Calculated properties

[DFT (PBE)] Cs₂KAs (P4/mmm): D_calc = 1.84 g/cm³, energy relative to competing phases = 112 meV/atom, energy of cohesion = 1.50 eV per atom, density of states at the Fermi level = 0.67 per eV per atom
[r²SCAN+U] Sr₂MnPtO₆ (Fm3̄m): magnetic moment per atom = 0.40 μ_B/atom
[r2SCAN meta-GGA] PbEuCl₄ (P4/mmm): D_calc = 4.91 g/cm³, energy of cohesion = 3.76 eV per atom
[PBE force theorem, mean field] Y₂Fe₆Co₉Al₂ (R3̄m), transition: Curie: Curie temperature T_C in the mean-field approximation (force theorem) = 1392 K
[r2SCAN meta-GGA] BaCa(SO₄)₂ (P321): ΔH_f = -2.38 eV per atom
[a study of an altermagnet's splitting in HSE06 (with r²SCAN+U's k-mesh correction)] ZnFe₃O₂(PO₄)₂ (C2) (remark: from a coarse k-mesh): mean AM spin splitting at the HSE06 level = 0.296 eV
[r2SCAN meta-GGA] NaFe₃H₆ (C2/m) (remark: the magnetic order is undecided): magnetic moment per atom = 0.64 μ_B/atom
[G0W0@r²SCAN] TaOF₃ (P2₁), start: r²SCAN: minimum direct gap from r²SCAN-based G₀W₀ = 7.38 eV, r2SCAN-based G0W0 direct–fundamental gap difference = 0.11 eV
[HSE06 hybrid DFT] SrCdO₂ (R3̄m): calculated smallest valence-to-conduction band separation at the same k-point = 3.66 eV, D_calc = 6.50 g/cm³, energy relative to competing phases = 23 meV/atom
[r²SCANh] SrBe4O5 (C2): ΔH_f = -2.98 eV per atom
[r2SCAN meta-GGA] Cu₃Co₃O₈ (Pmm2): magnetic moment per atom = 0.08 μ_B/atom
[r2SCAN meta-GGA] PtCd₄ (Im3̄m): cell volume per atom = 24.1 Å^3/atom